When Ni2InTaO6 in R3 is calculated with DFT (PBEsol), the maximum spin magnetic moment on a single atom is 1.410 μB. When the (110) surface plane of Pb3Sn2S3Se2 in I4mm (11.8 Å slab) is calculated with r2SCAN meta-GGA, the IP is 4.55 eV. When Pb2Sn2SeTe3 in R-3m is calculated with r2SCAN meta-GGA, the cell length a is 4.499 angstrom and the c is 44.09 angstrom. When Ti substituting for Zr (8-fold site) in Zr3GeO8 in I-42m (1 in 12) is calculated with HSEsol, the computed largest energy gap near the Fermi level is 4.211 eV and the computed E_LUMO − E_HOMO is 4.211 eV. We ran PET-OMat-S (machine-learned potential) on Cs5CuBi2 in R-3m and found that its elastic tensor component C44 is 2.34 GPa, its ν_VRH is 0.332, its longitudinal sound speed in the polycrystalline material is 1.788 km/s, its transverse sound velocity v_t of the polycrystalline aggregate is 0.897 km/s and its elastic Debye temperature θ_D is 82.06 K. We ran r2SCAN+rVV10 on the As_N defect in Sc3AlN2 in P6_3/mmc (1-in-16 replacement) (remark: doubtful: it includes the strain energy of another functional's geometry) and found that its substitutional energy is 4.34 eV. When the V_Pt⁰ defect in PtPd3Sb in C2/m (30-atom simulation cell) is calculated with rMS-RPBEl, the N(E) within ~0.4 eV of E_F is 0.667 states/eV per atom. We ran r2SCAN meta-GGA on a (010) film of Au6Ag5Sn (about 9 Å thick ({11-20} on the underlying hexagonal axes), with Li for the outermost Ag) and found that its work function is 3.72 eV. We ran r2SCAN meta-GGA on the (010) surface plane of Bi3SbTe2 in C2/c (13.9 Å slab) and found that its surface energy σ is 0.22 J/m2. When CoPt2Ni in I4/mmm is calculated with EAM (force field), the elastic tensor component C44 is 91.22 GPa, the ν_VRH is 0.375, the longitudinal sound speed in the polycrystalline material is 4.292 km/s, the transverse sound velocity v_t of the polycrystalline aggregate is 1.918 km/s and the elastic Debye temperature θ_D is 275.8 K. We ran DFT-LDA on LaIrZn in P-6m2 (remark: doubtful: it includes the strain energy of another functional's geometry) and found that its heat of formation is -0.48 eV per atom. We ran r2SCANh on NaNiSO4F in C2/c (remark: not the ground state) and found that its computed largest energy gap near the Fermi level is 4.639 eV, its computed E_LUMO − E_HOMO is 4.639 eV and its maximum spin magnetic moment on a single atom is 1.767 μB.